crystal, space group, theory, calculated electronic band gap Eg with SOC included [eV]
Sc1 Te3, "Cmcm, #63", HSE06 hybrid DFT, 0.00
BaAgSnTe3, P21/m, r2SCAN+rVV10, 0.00
Cu2AuZnAl, P21/m, r2SCAN meta-GGA, 0.00
Fe1 Ir2 Pd1, "R-3m, #166", r2SCAN meta-GGA, 0.00
As1 C1 Ta2, "R3m, #160", r2SCAN meta-GGA, 0.00
Sc4TaCo5, P4/mmm, r2SCAN meta-GGA, 0.00
Hf2Ta2Pd, I4/mmm, r2SCAN meta-GGA, 0.00
Cs1 Hf1 Mn1 S3, "Cmcm, #63", r2SCAN meta-GGA, 0.00
Au1 Ni2 Zn3 Zr3, "P-62m, #189", r2SCAN meta-GGA, 0.00
Cu1 Sb1 Sn1 Te3, "P21/m, #11", HSE06 hybrid DFT, 0.00
Li2AgBi, F-43m, HSE06 hybrid DFT, 0.00
C4 W9, "R32, #155", r2SCAN meta-GGA, 0.00
Al1 Au4 Cu2 Sn1, "R-3m, #166", r2SCAN meta-GGA, 0.00
Ca2ScPt7Ge3, I-4m2, r2SCAN meta-GGA, 0.00
Sc4Bi2SbTe, P2/m, r2SCAN+rVV10, 0.00
F4 Hg1 Yb1, "P4/mmm, #123", r2SCAN meta-GGA, 0.00
Mg2 N1 Sn1, "P63/mmc, #194", HSE06 hybrid DFT, 0.00
CrAu12Zn3, P4/mmm, r2SCAN meta-GGA, 0.00
Ag1 Al1 S4 Sb1, "Imma, #74", HSE06 hybrid DFT, 0.00
Ag3 Al1 Te4, "I-42m, #121", r2SCAN+rVV10, 0.00
Ti2AuAl3, R-3m, r2SCAN meta-GGA, 0.00
Ni2 Ta1 Te2, "Pnma, #62", r2SCAN+rVV10, 0.00
Bi1 C1 Ca2 La1, "P4/mmm, #123", HSE06 hybrid DFT, 0.00
SrPdAu, C2/m, r2SCAN meta-GGA, 0.00